DFT results

| formula | symmetry | system | functional | remark | result |
|---|---|---|---|---|---|
| Fe5Si | P-3m1 | (11-20) surface plane, thickness t = 7.9 Å | r²SCAN | - | density of electronic states g(E) within roughly 0.2 eV on either side of the Fermi level 0.652 states/eV per atom; spin polarisation near the Fermi level -40.17 %; largest on-site spin moment 2.804 μ_B |
| Ge5Si2C9 | Pm | - | PBEsol | - | bulk modulus B 123 GPa |
| Na2LiPSe4 | I-4 | - | HSE06 | - | calculated band gap 2.42 eV |
| C7Hf2Ta2V3 | R-3m | point defect Zr_Ta, Zr doping level: 16.7% | r²SCAN | - | unit-cell parameter a 3.125 Å; lattice constant c 52.86 Å; average of the 6 shortest interatomic distances from the doping site 2.265 Å; relative change in volume per atom 0.770 % |
| Mg2Y | I4_1/amd | (0 0 1) surface plane, thickness t = 6.9 Å | HSE06 | - | density of electronic states g(E) within roughly 0.2 eV on either side of the Fermi level 0.602 states/eV per atom |
| As4Ga5N | Imm2 | neutral point defect V_Ga (next to 1 N), 30-atom supercell | r2SCAN+SOC | - | density of electronic states g(E) within roughly 0.4 eV on either side of the Fermi level 0.251 states/eV per atom |
| MgHgO2 | R-3m | - | DD-r2SCANH | - | calculated max. energy gap near E_F 4.219 eV; calculated HOMO-LUMO gap 4.219 eV |
| Ga3RhSn2Y3 | P-62m | (10-10) surface plane, thickness t = 12.4 Å | PET-MAD-S 1.6 (machine-learned potential) | - | surface energy γ 1.01 J m⁻² |
| Pt3Ni | Pmmm | (110) surface, 8.8 Å film | EV93 | - | magnetic moment per atom 0.47 μ_B/atom |
| InAlAsSb | Pm | P substituting for Sb (next to 1 Al and 3 In), 1 in 6 | HSE06 | - | substitution energy E_sub -0.54 eV |
| AuCsSeTe2 | C2/c | (1 1 0) surface plane, thickness t = 11.6 Å | HSE06 | - | calculated minimum direct energy gap 1.139 eV |
| Mn2Ga2Sn | P-3m1 | - | SOGGA | - | calculated band gap 0.00 eV |
| LiRhSbSc | F-43m | neutral point defect Rh_Li, 64-atom supercell | r2SCAN+D3(BJ) | - | net spin magnetic moment per cell 2 μ_B; largest on-site spin moment 0.817 μ_B |
| GeSi3VW | P4mm | (1 1 0) surface plane, thickness t = 9.0 Å | LDA | doubtful: it includes the strain energy of another functional's geometry | surface energy γ 2.40 J m⁻² |
| Cs2AsBr5 | I4mm | neutral Br vacancy (site 1 of 2), 32-atom cell | PBEsol | - | net spin magnetic moment per cell 1 μ_B; largest on-site spin moment 0.500 μ_B |
| Sc6Sn2O | P-3m1 | neutral Sc-on-Sn antisite, 27-atom cell, from the pure elements | r²SCAN | - | E_form 2.26 eV |
| Br2O2Pb4S | C2/m | - | HSE06 | - | calculated minimum direct energy gap 2.482 eV |
| Be2CuGaS4 | I-42m | - | PBEsol | - | directional harmonic mean hole mass ⟨1/m_h*⟩⁻¹ 0.549 m_e; Voigt–Reuss–Hill shear modulus 49.27 GPa; Hill Young's modulus E_H 125.6 GPa; stiffness matrix element C11 135.1 GPa; stiffness matrix element C12 68.41 GPa; stiffness matrix element C13 71.87 GPa |
| CrF4Sr | I4/mcm | neutral point defect Cr_Sr, 24-atom supercell | HSE06 | - | mean outward relaxation of the nearest neighbours around the defect -0.094 Å; maximum atomic displacement in the host lattice 0.434 Å |
| Cd3Mg2SeTe4 | R3m | (11-20) surface plane, thickness t = 6.8 Å | LDA | - | CBM depth below vacuum 3.89 eV |
| InN3Zr4 | P6_3/mmc | - | TM | - | density of electronic states g(E) within roughly 0.4 eV on either side of the Fermi level 0.286 states/eV per atom |
| As2Ti6Zn | P31m | neutral point defect V_As, 54-atom supercell | r²SCAN | - | density of electronic states g(E) within roughly 0.4 eV on either side of the Fermi level 0.797 states/eV per atom |
| Ga2MnPd | P4/mmm | (1 1 0) surface plane, thickness t = 3.9 Å | HSE12s | doubtful: it includes the strain energy of another functional's geometry | surface energy γ 0.71 J m⁻² |
| AgIr2Mg6 | P-3m1 | - | LDA | doubtful: it includes the strain energy of another functional's geometry | E_f -0.26 eV/atom |
| Co4NbTi5 | P4/mmm | - | PET-OMat-S (machine-learned potential) | - | bulk modulus B 149 GPa |
| Ba2Bi2Mg | Cmc2_1 | (1 1 0) surface plane, thickness t = 14.4 Å | r2SCAN+SOC | doubtful: it includes the strain energy of another functional's geometry | surface energy γ 0.65 J m⁻² |
| Ru2Ta3W | P4/mmm | - | PET-MAD-S 1.6 (machine-learned potential) | - | lowest ω_opt(Γ) (< 0 if imaginary) 75.01 cm^-1 |
| strontium hydride fluoride (SrHF) | P4/nmm | point defect O_F, 1 out of 8 | r²SCAN | - | unit-cell parameter a 4.131 Å; lattice constant c 5.885 Å; average of the 4 shortest interatomic distances from the doping site 2.376 Å; relative change in volume per atom 1.577 % |
| Ca4Cu | P-42_1c | - | SCAN+rVV10 | - | density of electronic states g(E) within roughly 0.4 eV on either side of the Fermi level 0.902 states/eV per atom |
| C2Mo3N2Ta | P-6m2 | (11-20) surface plane, thickness t = 5.8 Å | HSE06 | doubtful: it includes the strain energy of another functional's geometry | surface energy γ 3.10 J m⁻² |
| Ga2InTe3 | Cm | 2D sheet, 2-layer | HSEsol+SOC | - | calculated minimum direct energy gap 1.800 eV |
| A15 Nb3Te | - | - | PBEsol | - | density of electronic states g(E) within roughly 0.4 eV on either side of the Fermi level 0.529 states/eV per atom |